Task: estimate the DFT-PBEsol result for In3AgIr2Y3 (P31m).
Answer: density of electronic states g(E) within roughly 0.4 eV on either side of the Fermi level 0.600 states/eV per atom